DFT results

rhombohedral ZnIn2S4 (R3m), +0.5% biaxial strain in the (0001) plane / r2SCAN+D3(BJ) (remark: without LO-TO splitting) / highest Γ-point phonon frequency: 372 cm⁻¹
TaNb₂Mo₅ (I4/mmm) / r²SCAN (remark: without LO-TO splitting) / highest Γ-point phonon frequency: 261 cm⁻¹
monoclinic AlNbO₄ (C2/m) / r²SCAN (remark: without LO-TO splitting) / highest Γ-point phonon frequency: 942 cm⁻¹
Ta₂BeNb₃ (R-3m) / PBEsol (remark: without LO-TO splitting) / highest Γ-point phonon frequency: 600 cm⁻¹
scheelite CaWO₄, under +1.12% shear between [110] and [001] / HSE06 (remark: without LO-TO splitting) / highest Γ-point phonon frequency: 949 cm⁻¹ [lab value: unstrained CaWO4 (scheelite, I41/a): highest zone-centre phonon = 912 cm⁻¹ (single crystal, Raman, Ag mode)]
NaLi₂AuI₄ (I-42m) / SevenNet-0 (machine-learned potential) (remark: without LO-TO splitting) / highest Γ-point phonon frequency: 266 cm⁻¹
In₂Al₄P₅As (P3m1) / r2SCAN+D3(BJ) (remark: without LO-TO splitting) / highest Γ-point phonon frequency: 476 cm⁻¹
LiSc2AuO2Te2 (P-4m2) / PBEsol (remark: without LO-TO splitting) / highest Γ-point phonon frequency: 494 cm⁻¹